crystal; symmetry; case; theory; substitution energy [eV]
Li2HgSnTe4; I-42m; Sb substituting for Sn, 1 in 4; PBEsol; 1.0
CdZnTe2; P3m1; Hg substituting for Zn, 1 in 9; r²SCAN+rVV10; 0.7